Simulation summary

Co13La (No. 226)
functional: r2SCAN meta-GGA
wavelength of the dip in R(λ): 550 nm
reflectivity at the dip: 55 %

ZrSe2S (No. 11)
functional: r2SCAN+rVV10 shifted to the HSE06 gap
calculated offset of the absorption onset above the band gap: 0.50 eV
photon energy at which the direct absorption coefficient reaches 10 μm⁻¹: 2.01 eV
direct contribution to the absorption coefficient at 589 nm: 10 per μm
maximum theoretical PV efficiency for a 0.5-micrometer-thick absorber (direct absorption only): 19.6 %

U3CeTl2O12 (No. 166)
functional: HSE06 hybrid DFT
calculated energy gap: 3.52 eV

WNb3Se8 (No. 8)
functional: r2SCAN+rVV10
orbital-resolved DOS at EF for Nb 4d (eV⁻¹ per Nb atom): 0.34
orbital-resolved DOS at EF for W 5d (eV⁻¹ per W atom): 0.38
orbital-resolved DOS at EF for Se 4p (eV⁻¹ per Se atom): 0.047

Fe2GdBaO5 (No. 51)
functional: r2SCAN+U
net magnetization: 0.00 μB per atom

SrCs2P2O6 (No. 166)
functional: r2SCAN shifted to the HSE06 gap
photon energy at which the direct absorption coefficient reaches 1 μm⁻¹: 7.04 eV
calculated offset of the absorption onset above the band gap: 0.67 eV
photon energy at which the direct absorption coefficient reaches 10 μm⁻¹: 7.23 eV
direct contribution to the absorption coefficient at 589 nm: 0.00 per μm
maximum theoretical PV efficiency for a 0.5-micrometer-thick absorber (direct absorption only): 0.0 %

Rh6Y5Ca (No. 71)
functional: r2SCAN meta-GGA
450 nm reflectance: 32 %
550 nm reflectance: 44 %
633 nm reflectance: 56 %
650 nm reflectance: 58 %

NbYBa2O6 (No. 12)
functional: r2SCAN meta-GGA
crystal density: 6.08 g/cc
experiment: NbYBa2O6 (Fm-3m): density 6.11 g/cm³